According to rev-vdW-DF2, the band of the bend of OH bonded to Si (mixed with the motion of the slab's own bonds; the lower in wavenumber of 2 such; one mode per cell) at the reacting site before the step O-H* + SiHCl3 → O-SiHCl2* + HCl on amorphous SiO$_2$ with 4.1 OH/nm² (lateral cell size 1.5 nm²) (remark: not checked against measurements; one small patch, and a learned potential made the glass; less sure, as it couples to atoms that were held) has an infrared intensity (per cell, field normal to the surface) of 20 km/mol.